{"formula": "a-SiO2 (4.1 OH/nm²)", "case": "bis(acetylacetonato)dicarbonylruthenium adsorbed on a full inhibitor layer of (dimethylamino)trimethylsilane (bound by SiMe3(NMe2) + H* → SiC3H9* + C2H7N; 2.8 per nm²), less one molecule per cell,, 1.45 nm² of surface per supercell", "xc": "HSE06-D3(BJ)//r2SCAN+rVV10", "remark": "not checked against measurements; crowded by its periodic images; one patch of a glass that a learned potential made; the slab has a lower form", "adsorption energy of the intact molecule, negative when bound [eV]": -0.78}
{"formula": "a-Al2O3 (7.2 OH/nm²)", "case": "MoOF4 adsorbed on a full inhibitor layer of aniline (bound by aniline + OH* → C6H6N* + H2O; 4.5 per nm²), 1.11 nm² of surface per supercell", "xc": "optB88-vdW//r2SCAN+rVV10", "remark": "not checked against measurements; one patch of a glass that a learned potential made; the slab has a lower form", "adsorption energy of the intact molecule, negative when bound [eV]": -0.54}